With LDA, we obtain for Na4SrCaV8O24 [P422] (remark: doubtful: it includes the strain energy of another functional's geometry) an energy of mixing ΔE$_{mix}$ (reference states: Na$_2$SrV$_4$O$_{12}$ and Na$_2$CaV$_4$O$_{12}$, both in space group P4/nbm) of 0.810 meV/atom.